| formula | system | method | remark | log10 of the net rate per site in s⁻¹ at 150 °C, ignoring competing reactions | log10 of the net rate per site in s⁻¹ at 250 °C, ignoring competing reactions | log10 of the net rate per site in s⁻¹ at 350 °C, ignoring competing reactions |
|---|---|---|---|---|---|---|
| amorphous SiO2 with 4.1 OH/nm² | reaction O-[C5H13O2Si]* + Hf(NEtMe)4 → O-Hf(NEtMe)3* + [C5H13O2Si]NEtMe (Hf(NEtMe)4 = tetrakis(ethylmethylamido)hafnium) at a full inhibitor layer of trimethoxy(propyl)silane (bound by Si(nPr)(OMe)3 + H* → SiC5H13O2* + CH4O; 2.8 per nm²), less one molecule per cell,, supercell area 1.45 nm², p_gas = 10 Pa | transition-state theory on r2SCAN+rVV10 | not checked against measurements; crowded by its periodic images; one patch of a glass that a learned potential made; the slab has a lower form; with estimated vibrations | -22.6 | -19.8 | -17.8 |